{"compound": "γ-Si3N4", "space_group": "Fd-3m", "system": "under 1.5 GPa pressure", "method": "GFN1-xTB (tight binding)", "enthalpy relative to the P31c phase [meV/atom]": 8.340}